Calculated properties

[SOGGA11] CuIr2Zr2 in C2/c, #15: density of states within about 0.2 eV of the Fermi level = 0.843 states/eV per atom
[vdW-DF2] ordered Zn1.5Cd0.5GaNO2 in P1, #1, -1.5% uniaxial strain parallel to [100]: computed band gap = 1.0 eV